First-principles data

Compound, Case, Theory, Remark, Result
amorphous phase of In-Ga-Zn-O with 4:2:3 cation stoichiometry, "O atom (bonded to 4 In; to 3 In without the defect; 3.28 Å from the defect) at an O vacancy (charge 0; the missing O was bonded to 3 In; nearest metals In at 1.6 Å, In at 2.0 Å, In at 2.2 Å, Ga at 3.0 Å and Zn at 3.2 Å)", HSE06 on r2SCAN geometries, such values missed their lab check; a learned potential made the glass, ¹⁷O QCC (C_Q) 2.55 MHz
amorphous phase of InGaZnO4 (3 K/ps quench), "O atom (bonded to 1 In, 1 Ga and 1 Zn; 3.10 Å from the defect) at an O vacancy (charge 0; the missing O was bonded to 1 In, 1 Ga and 2 Zn; nearest metals Ga at 1.5 Å, Zn at 1.5 Å, In at 2.2 Å, Zn at 2.5 Å and Zn at 3.6 Å)", LAK on r2SCAN geometries, such values missed their lab check; a learned potential made the glass, ¹⁷O QCC (C_Q) 4.15 MHz
amorphous phase of In-Ga-Zn-O with 1:1:4 cation stoichiometry, "O atom (bonded to 2 In and 1 Ga; 3.36 Å from the defect) at an O vacancy holding one H (charge -1; as H on metal; the missing O was bonded to 4 Zn; nearest metals Zn at 1.5 Å, Zn at 1.7 Å, In at 2.1 Å, Zn at 2.7 Å and Zn at 3.3 Å)", LAK on r2SCAN geometries, "such values missed their lab check; a learned potential made the glass; it may ionize in a larger cell; metals trap two of the electrons, and in HSE06 such forms are almost never as stable as charge +1", ¹⁷O QCC (C_Q) 4.42 MHz
amorphous In-Ga-Zn oxide (In:Ga:Zn = 10:1:1), "O atom (bonded to 4 In; 2.65 Å from the defect) at an O vacancy (charge +2; the missing O was bonded to 4 In; nearest metals In at 2.3 Å, In at 2.4 Å, In at 2.4 Å, In at 2.8 Å and In at 3.4 Å)", HSE06 on r2SCAN geometries, such values missed their lab check; a learned potential made the glass, ¹⁷O QCC (C_Q) 1.91 MHz
amorphous phase of In-Ga-Zn-O with 5:1:6 cation stoichiometry, "O atom (of a hydroxyl; neighbours Zn at 1.98 Å (which has 3 O), In at 2.21 Å (6 O), In at 2.23 Å (6 O); H at 1.015 Å; 1.01 Å from the defect) at an O vacancy holding two H (charge +2; as one H on metal and a hydroxyl; the missing O was bonded to 1 In, 1 Ga and 1 Zn; nearest metals Zn at 1.7 Å, Ga at 2.0 Å, In at 2.8 Å, Zn at 3.3 Å and Zn at 3.3 Å)", LAK on r2SCAN geometries, such values missed their lab check; a learned potential made the glass, ¹⁷O QCC (C_Q) -4.12 MHz; quadrupolar asymmetry 0.39
amorphous phase of In-Ga-Zn-O with 3:1:2 cation stoichiometry, "O atom (bonded to 3 In and 1 Zn; 3.67 Å from the defect) at interstitial H (charge +1; as a hydroxyl; nearest metals In at 2.4 Å, In at 2.6 Å, In at 2.8 Å, In at 2.9 Å and In at 3.4 Å)", r2SCAN, such values missed their lab check; a learned potential made the glass, ¹⁷O QCC (C_Q) 1.49 MHz; quadrupolar asymmetry 0.77
amorphous In-Zn oxide (In:Zn = 1:3), "O atom (bonded to 1 In and 3 Zn at 1.94 to 2.11 Å), defect-free, quenched sample 1", HSE06 on r2SCAN geometries, such values missed their lab check; a learned potential made the glass, ¹⁷O QCC (C_Q) 4.48 MHz
amorphous Ga2O3 (a-Ga2O3), "O atom (bonded to 3 Ga; 2.68 Å from the defect) at interstitial H (charge -1; as a hydroxyl; nearest metals Ga at 2.4 Å, Ga at 2.5 Å, Ga at 2.5 Å, Ga at 2.6 Å and Ga at 2.7 Å)", r2SCAN, "such values missed their lab check; a learned potential made the glass; metals trap two of the electrons, and in HSE06 such forms are almost never as stable as charge +1; includes a lasting rearrangement of the glass", ¹⁷O QCC (C_Q) 5.41 MHz; quadrupolar asymmetry 0.76
amorphous phase of In-Ga-Zn-O with 2:1:1 cation stoichiometry, "O atom (bonded to 2 In and 1 Ga at 1.85 to 2.24 Å), defect-free, quenched sample 6", LAK on r2SCAN geometries, such values missed their lab check; a learned potential made the glass, ¹⁷O QCC (C_Q) 3.52 MHz
amorphous phase of In-Ga-Zn-O with 2:1:2 cation stoichiometry, "O atom (bonded to 1 In, 1 Ga and 2 Zn; 2.72 Å from the defect) at an O vacancy holding one H (charge -1; as H on metal; the missing O was bonded to 1 In, 1 Ga and 1 Zn; nearest metals Ga at 1.8 Å, Zn at 2.0 Å, In at 2.5 Å, Zn at 3.0 Å and Zn at 3.3 Å)", r2SCAN, "such values missed their lab check; a learned potential made the glass; it may ionize in a larger cell; metals trap two of the electrons, and in HSE06 such forms are almost never as stable as charge +1; includes a lasting rearrangement of the glass", ¹⁷O QCC (C_Q) -2.88 MHz; quadrupolar asymmetry 0.50
amorphous In2O3 (a-In2O3), "O atom (bonded to 5 In at 2.10 to 2.64 Å), defect-free, quenched sample 2", r2SCAN, such values missed their lab check; a learned potential made the glass, ¹⁷O QCC (C_Q) 1.78 MHz; quadrupolar asymmetry 0.82
amorphous phase of In-Ga-Zn-O with 1:2:1 cation stoichiometry, "O atom (bonded to 2 In and 1 Ga at 1.85 to 2.26 Å), defect-free, quenched sample 2", HSE06 on r2SCAN geometries, such values missed their lab check; a learned potential made the glass, ¹⁷O QCC (C_Q) 3.76 MHz
amorphous phase of In-Ga-Zn-O with 2:2:1 cation stoichiometry, "O atom (bonded to 2 In and 1 Ga; 3.98 Å from the defect) at interstitial H (charge -1; as a hydroxyl; nearest metals Ga at 2.5 Å, In at 2.7 Å, Ga at 3.2 Å, In at 3.2 Å and Ga at 3.5 Å)", r2SCAN, "such values missed their lab check; a learned potential made the glass; it may ionize in a larger cell; metals trap two of the electrons, and in HSE06 such forms are almost never as stable as charge +1; includes a lasting rearrangement of the glass", ¹⁷O QCC (C_Q) 5.33 MHz; quadrupolar asymmetry 0.34
amorphous In-Zn oxide (In:Zn = 2:1), "O atom (bonded to 1 In and 3 Zn; 3.99 Å from the defect) at interstitial H (charge -1; as a hydroxyl; nearest metals In at 2.6 Å, Zn at 2.7 Å, In at 2.7 Å, In at 2.7 Å and Zn at 2.8 Å)", HSE06 on r2SCAN geometries, "such values missed their lab check; a learned potential made the glass; it may ionize in a larger cell; metals trap two of the electrons, and in HSE06 such forms are almost never as stable as charge +1; the sign means little, as η is near 1", ¹⁷O QCC (C_Q) -1.11 MHz
amorphous phase of In-Ga-Zn-O with 1:3:2 cation stoichiometry, "O atom (bonded to 2 Ga and 1 Zn; 2.81 Å from the defect) at an O vacancy holding one H (charge +1; as H on metal; the missing O was bonded to 2 Ga and 1 Zn; nearest metals Ga at 2.0 Å, Ga at 2.0 Å, Zn at 2.9 Å, Ga at 3.2 Å and Ga at 3.3 Å)", LAK on r2SCAN geometries, such values missed their lab check; a learned potential made the glass, ¹⁷O QCC (C_Q) 5.03 MHz
amorphous In-Zn-O with In:Zn = 1:1, "O atom (bonded to 4 In; 3.49 Å from the defect) at interstitial H (charge +1; as a hydroxyl; nearest metals Zn at 2.3 Å, Zn at 2.5 Å, In at 2.7 Å, Zn at 2.7 Å and In at 2.9 Å)", LAK on r2SCAN geometries, such values missed their lab check; a learned potential made the glass; includes a lasting rearrangement of the glass, ¹⁷O QCC (C_Q) -0.76 MHz